First-principles data

With rev-vdW-DF2, we obtain for (CH3)2NNH2 adsorbed on Ru(0001) precovered with 4.9 C2H5 per nm² (1.02 nm² cell) (remark: the layer has a lower arrangement that the search missed; the search may have missed a lower arrangement of the layer) a shortest interfacial N–Ru bond, adsorbate N to surface Ru of 2.23 Å, a longest intra-adsorbate C-N bond length of 1.46 Å and a nitrogen–nitrogen bond length in the adsorbate of 1.45 Å.
Calculations on one S atom captured by the Ta monovacancy in tantalum(III) nitride [P-6m2] (sulfur with 2 N in its first coordination shell) with r2SCAN (remark: not checked against measurements; the small cell strains the interstitial, raising its energy) yield a binding energy Eb between the vacancy and the S interstitial (zero-point vibrations omitted, positive if binding is favourable) of 3.94 eV and a vacancy trapping energy of interstitial sulfur with zero-point correction (positive when trapping is favorable) of 3.98 eV.
Calculations on gaseous Pd(OH)(dmap) (name: (1-dimethylamino-2-propoxo)(hydroxo)palladium) with r²SCAN-D4//ωB97X-D3(BJ) (remark: not checked against measurements) yield an ionization energy without geometry relaxation of 7.37 eV, a vertical electron affinity of 0.83 eV, an AEA of 1.37 eV and a vertical electron detachment energy of the anion of 1.83 eV.
Calculations on Fe on Ga's site next to interstitial N in wurtzite GaN [P63mc] (charge 0, spin 2, about Cs symmetry, nucleus: N with 1 N at 1.31 Å, 1 Fe at 1.77 Å and 1 Ga at 1.86 Å, part of the defect, 1.77 Å from the atom with the most spin) with DD-PBE0 on HSE06 geometries yield an a_iso(¹⁴N) of 2.88 MHz, a nitrogen-14 anisotropic hyperfine parameter (A∥ − a)/2 of 5.00 MHz, a ¹⁴N NQCC of -3.54 MHz and a spin density integrated over the atom's Voronoi cell of 0.208 electrons.
With rev-vdW-DF2, we obtain for decomposition of adsorbed CHCHCCCHCHC to adsorbed CCHCHCC and adsorbed C2H2 on the Ir(100) surface (remark: this method missed its lab check) a reaction barrier measured from the adsorbed reactant of 1.35 eV.
Calculations on the band of the rock of CH3 bonded to Si (the 3rd highest in wavenumber of 3 such; one mode per cell) at the reacting site after the step Ge-H* + SiMe3(NMe2) → Ge-SiMe3* + HNMe2 on H/Ge(100)-(2×1) at 1 ML coverage (one H on each dimerized Ge) (computational cell 1.3 nm² in area) with PBEsol (remark: the product may have lower forms) yield a harmonic frequency of 648 1/cm.
Calculations on acid hydrolysis of the Si–Ge bond in the SiGe cluster model SiH(OH)2-GeH3 by aqueous H3O⁺ (extra explicit H2O: 3, etchant: 1 mol/L, pathway: direct, no adduct) with B3LYP-D4/C-PCM (remark: this method missed its lab check; probably too high, as the hydronium must stay beside the bond; ωB97M-V's barriers for Ge and SiGe are far above those from measured etch rates) yield a rise in G at 25 °C evaluated between the same two points as the ωB97M-V barrier of 129.1 kJ mol⁻¹.
Calculations on the point defect Ni(Hf) in hafnon (hafnium(IV) silicate) (charge -2, spin 1, about C2v symmetry, nucleus: Si with 4 O at 1.61 to 1.64 Å, 3.45 Å from the atom with the most spin, mean of 2 alike) with r²SCAN on HSE06 geometries yield a spin density integrated over the atom's Voronoi cell of 0.002 electrons.
Calculations on the band of the antisymmetric stretch of H bonded to B and Mo (mixed with the symmetric stretch of H bonded to B and Mo; one mode per cell) at the reacting site after the step BH3 → BH2* + H* on Mo(110) with no preadsorbed species (computational cell 1.1 nm² in area) with r²SCAN+rVV10 (remark: such values missed their lab check in r2SCAN+rVV10; the product may have lower forms) yield a harmonic frequency of 1077 1/cm and a harmonic frequency with H replaced by D of 796 1/cm.
Calculations on Hf(cyclo[CCHCHCHCH])(N(CH3)2)3 adsorbed on Hf/N-terminated HfN(100) with r²SCAN+rVV10//rev-vdW-DF2 (remark: the same calculation in rev-vdW-DF2 missed its lab check; an adsorbate's ring lies on the surface, and has nearly left its metal) yield an E_f (vs. Hf(s), CH4(g), NH3(g), H2(g)) of 6.47 eV.
Calculations on antipolar Pbca-HfO2 with 6.25% of the host cations replaced by calcium and 3.12% of the oxygen sites left vacant to compensate (film constrained in plane to the (111) net of the polar phase, biaxially strained by +2%, own lowest-energy orientation, alloy modeled by one Hf30Ca2O62 SQS) with HSE06 on r²SCAN+rVV10 geometries (remark: not checked against measurements) yield a calculated band-gap energy (counting any defect levels) of 5.29 eV.
With r2SCAN, we obtain for H interstitial in an amorphous In-Sn mixed oxide (In:Sn = 9:1 by moles of metal) (In–H–In bridge in charge state -1, bonds of 1.76 and 1.97 Å, min. H···O separation 2.49 Å) (remark: a learned potential made the glass; this method's wavenumbers just missed their lab check) a top harmonic frequency among the H vibrations of 1827 1/cm and a Bader charge on H of -0.43 e.
Calculations on Ba on Si's site in ZrSiO4 [I41/amd] with r²SCAN with HSE06 band edges + a polaron self-interaction correction (remark: a charge may not be stable; the host's gap may be too narrow; the carriers probably lie mostly on the host's atoms) yield a (0/-) CTL above the VBM of 2.79 eV, a (0/-) CTL below the CBM of 3.65 eV, a (-/2-) CTL above the VBM of 2.94 eV and a (-/2-) CTL below the CBM of 3.51 eV.
With binary-encounter-Bethe (BEB) theory on G0W0 levels//ωB97X-D3(BJ), we obtain for gaseous Ge(CF3) (name: (trifluoromethyl)germanium) (remark: not checked against measurements) a total ionisation cross section σ_ion for 10 eV electrons of 0.284 Å², a total ionisation cross section σ_ion for 12 eV electrons of 0.705 Å², a total ionisation cross section σ_ion for 15 eV electrons of 1.33 Å², a total ionisation cross section σ_ion for 20 eV electrons of 2.72 Å², a total ionisation cross section σ_ion for 30 eV electrons of 5.24 Å² and a total ionisation cross section σ_ion for 50 eV electrons of 7.57 Å².
Calculations on substitutional F at the O site in a-InGaZnO with In:Ga:Zn = 3:2:1 (fourfold-coordinated O site, originally 1.91 Å from Ga, 2.17 and 2.21 Å from two In, 2.24 Å from Zn) with HISS (remark: a learned potential made the glass; not checked against measurements; one site in one model; one of its charges may have a lower form; includes a lasting rearrangement of the glass) yield a (+/-) CTL below the CBM of -0.78 eV.
Calculations on polar orthorhombic (Pca21) HfO2 with La on 6.25% of the cation sites and compensating vacancies on 1.56% of the O sites ((111) film, -3% biaxial strain, Hf30La2O63 SQS cell, homogeneous polarization switching with polar and spacer layers interchanged) with PBEsol (remark: the same calculation in r2SCAN+rVV10 missed its lab check; real films switch at far lower fields) yield a homogeneous-switching coercive field from the path's steepest slope, forward of 8.3 MV/cm and a backward-switching intrinsic Ec, from the steepest gradient of the energy–polarization path of 6.3 MV/cm.
Calculations on a Zn atom (bonded to 4 O; 3.51 Å from the defect) at an O vacancy (charge 0; the missing O was bonded to 1 In, 1 Ga and 2 Zn; nearest metals Ga at 1.6 Å, In at 1.6 Å, Zn at 2.7 Å, Zn at 2.9 Å and Ga at 3.1 Å) in amorphous mixed oxide of indium, gallium and zinc in the atomic proportions 1:1:2 with r2SCAN (remark: such values missed their lab check; a learned potential made the glass; the sign means little, as η is near 1) yield a ⁶⁷Zn quadrupole coupling C_Q (eQV_zz/h) of 18.8 MHz and an asymmetry parameter of the nuclear quadrupole interaction of 0.92.
With HSE06, we obtain for the point defect Pd(Zn) in zincite (zinc monoxide) (lowest-energy structure taken separately for each charge) (remark: not checked against measurements) a formation enthalpy change ΔHf of the defect (q = +1, EF = E_VBM) at -1.5% hydrostatic volumetric strain of 94 meV, a formation enthalpy change ΔHf of the defect (q = +1, EF = E_VBM) at +1.5% hydrostatic volumetric strain of -92 meV, a formation energy at -2% (001) biaxial strain relative to the unstrained crystal, charge state +1, Fermi level at the valence band maximum of 156 meV, a formation energy at +2% (001) biaxial strain relative to the unstrained crystal, charge state +1, Fermi level at the valence band maximum of -179 meV, a formation enthalpy change of the defect in charge state +1 with uniaxial loading along [100] to -1% strain, preferred orientation, Fermi energy at the valence-band edge of 39 meV and a formation enthalpy change of the defect in charge state +1 with uniaxial loading along [100] to +1% strain, preferred orientation, Fermi energy at the valence-band edge of -9 meV.
Calculations on an In atom (bonded to 6 O; 3.34 Å from the defect) at interstitial H (charge -1; as H on metal; nearest metals In at 1.8 Å, In at 1.8 Å, Ga at 3.0 Å, Ga at 3.1 Å and In at 3.3 Å) in a-InGaO (In:Ga = 2:1) with r2SCAN (remark: such values missed their lab check, which had only other elements; a learned potential made the glass; usually not the lowest form at this charge) yield a quadrupole coupling constant C_Q of ¹¹⁵In of -127 MHz and an asymmetry parameter of the nuclear quadrupole interaction of 0.87.
Calculations on an O atom (bonded to 3 Ga; 3.18 Å from the defect) at interstitial H (charge +1; as a hydroxyl; nearest metals Ga at 2.4 Å, Ga at 2.4 Å, Ga at 2.8 Å, Zn at 2.9 Å and Ga at 3.0 Å) in amorphous In-Ga-Zn oxide (In:Ga:Zn = 1:4:1) with r2SCAN (remark: not checked against measurements; a learned potential made the glass; without the cell's charged background, about 0.2 eV higher per unit of positive charge; with the core hole its sign may differ) yield an O 1s binding energy shift in the initial-state approximation, relative to the O mean in the pristine film of 0.56 eV and an O 1s binding energy shift in the initial-state approximation, relative to the same atom without the defect of -0.12 eV.
Calculations on the point defect Ti(Zn) in zincblende zinc monoselenide [F-43m] (lowest-energy structure taken separately for each charge) with HSE06 (remark: not checked against measurements) yield a triply degenerate eigenvalue of the elastic dipole tensor (q = +2, EF = Ev, > 0 for dilatation of the crystal) of 5.6 eV.
Calculations on the saddle point for the gas-phase Al(CH3)2Cl + Si2Cl6 → Al(SiCl3)(CH3)Cl + SiCl3CH3 silylation reaction (singlet PES) with ωB97X-D3(BJ) yield an imag. freq. (abs. value) of 123 1/cm, an internuclear distance R(Al–Cl) of the additional bond between the two reactant fragments of 2.38 Å, an Al-Cl Mayer bond order (extra bond between the reactants) of 0.51 and a Hirshfeld charge of the first reactant fragment of 0.00 e.
With r²SCAN-D4//ωB97X-D3(BJ), we obtain for the protonolysis reaction WHCl5(g) + H2(g) → WH2Cl4(g) + HCl(g) (remark: the same calculation in ωB97M-V missed its lab check on activation energies; a lower saddle may exist) an activation enthalpy ΔH‡ at 298 K for the singlet pathway from isolated reactants of 79.3 kJ mol⁻¹.
Calculations on a TaOFCl monolayer adopting the NbOI2 structure, bridging Cl and F alternating, metals dimerized across Cl (paraelectric reference structure, own optimized lattice constants) with LDA (remark: not checked against measurements; it has no polar well) yield an E_rel (reference: polar structure) of 0.0 meV per 8-atom cell.
With PBEsol, we obtain for H at the coincidence interface of W(001) with TiN(001) (one solute atom per 0.80 nm², matched at 8:9 surface cells, rotated by 45°, TiN strained by -0.2% and -0.2%) (remark: the same calculation in r2SCAN missed its lab check; an idealized interface, with no sites tried inside the TiN) a ΔW_sep per solute atom (Rice-Wang), solute on the W fracture surface, negative for embrittlement of -0.63 eV.
Calculations on a free-standing fluorite (Fm-3m) CeO2(111) slab with 5 cation layers (adsorbate: O as peroxide, atoms added per face per cell: 2, cell area: 51 Å²) with r²SCAN+rVV10 (remark: not checked against measurements; the k-mesh can miss a band edge) yield an electron affinity from the bulk CBM, averaged over both surfaces of 5.29 eV.
With ωB97M-V//ωB97X-D3(BJ), we obtain for the product complex of the gas-phase abstraction Al(CH3CH(CH3)O)(CH3)2 + O → Al(CH3C(CH3)O)(CH3)2 + OH (triplet multiplicity) (remark: not checked against measurements) an enthalpy minus the summed enthalpies of the isolated reactants, all at 298 K of -258.3 kJ mol⁻¹.
With TASK, we obtain for an O vacancy near the interface of amorphous Al2O3 on monolayer MoS2 (5.3 Å from interface 2 in a-Al2O3, coordinated by 3 Al) (remark: one site in one model; one charge is only metastable; a nearby site is lower; a lower state of another sort isn't counted; not converged with the cell's size; a lower structure may be missing; the same calculation in HSE06 missed its lab check) a trap level Et(+2/+1) measured from EV of the MoS2 monolayer of 3.57 eV and a trap level Et(+2/0) measured from EV of the MoS2 monolayer of 2.80 eV.
Calculations on the gas-phase ligand exchange Ti(N(CH3)2)2Cl2 + Si2H6 → TiH(N(CH3)2)2Cl + SiH3SiH2Cl with transition-state theory with Eckart tunneling on r²SCAN-D4//ωB97X-D3(BJ) (remark: not checked against measurements) yield a log₁₀ of the second-order rate constant (cm³ molecule⁻¹ s⁻¹) in the infinite-pressure limit at 100 °C of -31.5, a log₁₀ of the second-order rate constant (cm³ molecule⁻¹ s⁻¹) in the infinite-pressure limit at 200 °C of -28.1, a log₁₀ of the second-order rate constant (cm³ molecule⁻¹ s⁻¹) in the infinite-pressure limit at 300 °C of -25.9 and a log₁₀ of the second-order rate constant (cm³ molecule⁻¹ s⁻¹) in the infinite-pressure limit at 400 °C of -24.3.
With r2SCAN, we obtain for the Mg(Si)-B(Si) complex in α-quartz silicon(IV) oxide (lowest-energy structure taken separately for each charge) (remark: not checked against measurements) a lowest eigenvalue of the elastic dipole tensor in charge state -1, with the Fermi level at the VBM (positive for lattice expansion) of -4.7 eV, an intermediate principal value of the force dipole tensor (elastic dipole, positive for dilation of the crystal) in the -1 charge state, EF at the valence band top of 7.3 eV and a maximum eigenvalue of the elastic dipole tensor Pij for q = -1 and EF = E_VBM (positive = expansive) of 10.1 eV.
With r²SCAN+rVV10, we obtain for the reaction Ge-Se + H2O → Ge-OH + H-Se of one molecule with one Ge-Se bond in GeSe with an amorphous structure (attack at the Ge of one GeSe4 unit, 2.4 Å bond picked for low final-state energy, leaving Se shared by 2 Ge with a bridging angle of 94°) (remark: this method missed its lab check on reaction energies; a learned potential made the glass) a Gibbs energy of reaction ΔrG (25 °C, all partial pressures 1 bar) of 0.31 eV, a Gibbs energy of reaction ΔrG (400 °C, all partial pressures 1 bar) of 0.89 eV and a Gibbs energy of reaction ΔrG (900 °C, all partial pressures 1 bar) of 1.61 eV.
Calculations on a Cl atom (in BCl2; bonded to B, and to Si of the surface) of reacted BCl3 (split into BCl2 (on C and Si) and Cl (on Si)) on clean 4H-SiC(11-20) surface (adsorbed at an areal density of 0.93/nm²) with r²SCAN ΔSCF on r²SCAN+rVV10 geometries (remark: its lab check passed, but had no case like this; other products may be lower) yield a Cl 2p3/2 binding energy (referenced to the vacuum level of the adsorbate-free surface, calibrated to one measured line) of 206.29 eV.